Within DFT-r2SCAN, a near-interface Si dangling bond backed by three Si, SiO2 on Si(001), model 3 (0.9 Å into the Si from interface 2, Fermi level at the VBM of Si, against H2 molecules) (remark: one site in one model; not checked against measurements) is found to have a defect formation energy from the H-passivated site, charge state +1 of 1.35 eV, a defect formation energy from the H-passivated site, charge state 0 of 1.05 eV and a defect formation energy from the H-passivated site, charge state -1 of 1.73 eV.